ZnF2(110) surface, top Zn atom (originally bonded to 5 F) carrying 2 PMe3, simulation cell with a 1.65 nm² cross-section parallel to the surface by r²SCAN+rVV10 (remark: a state may be metastable) => Bader charge of the Zn atom 1.05 e, total Bader charge of the ligands 0.67 e, outward displacement of the Zn atom 2.79 Å, length of the Zn atom's shortest bond to the surface 1.92 Å, number of the Zn atom's remaining bonds to the surface 2